First-principles data

Task: estimate the r2SCAN+rVV10 result for W2SeS2Te (Cm) (-1% uniaxial strain along [001]).
Answer: lattice constant a 27.21 Å, cell parameter along the b axis 3.293 Å, c 5.608 Å, mass per unit volume 8.582 g/cm³, mean distance to the closest neighbouring atom 2.472 Å and shortest center-to-vertex distance in the W coordination polyhedron 2.380 Å

Q: What does r²SCAN give for delafossite InCuO2 (R-3m)?
A: The lattice constant a is 3.307 Å, the c is 17.32 Å, the mass per unit volume is 6.388 g/cm³, the mean distance to the closest neighbouring atom is 1.917 Å and the avg. distance from In to its 6 NNs is 2.183 Å.
In experiments on it, a = 3.292, c = 17.388 Å (delafossite).